r2SCAN molecular dynamics predicts that the Te primary knock-on atom (PKA) in antimony telluride (tetradymite structure, recoiling atom with 3 Sb bonds, 140-atom supercell, 0 K, at the r2SCAN+rVV10 lattice, PKA moving along [0.09 0.91 -1 0.08], 16° from the nearest bond, trajectory line 0.8 Å from the Sb atom 2.9 Å ahead) (remark: not checked against measurements; from the kinematics of one head-on collision with a free atom) has a lowest Xe ion impact energy that can deliver the threshold recoil for any residual damage of 16.4 eV and a minimum incident electron energy to transfer the threshold displacement energy (any surviving defect) of 601 keV.